1. K2PdBr4F2 (C2/m): HSE06 computed bandgap energy 1.36 eV
2. Cu3Se2F2 (P21/c, no. 14): HSE06 computed bandgap energy 0.73 eV
3. CsRb2CdCl5 (I4/mcm, no. 140): HSE06 computed bandgap energy 4.84 eV
4. Sr6CuRu2O12 (C2/m): HSE06 computed bandgap energy 2.48 eV
5. NaGe3SbTe5 (R3m): HSE06 computed bandgap energy 1.11 eV
6. Rb2Sb4O11 (C2/m, no. 12): HSE06 computed bandgap energy 3.86 eV
7. SrSc(PO4)2 (C2/m, no. 12): HSE06 computed bandgap energy 0.00 eV
8. ZnNiVO4 (Imma, no. 74): HSE06 computed bandgap energy 2.63 eV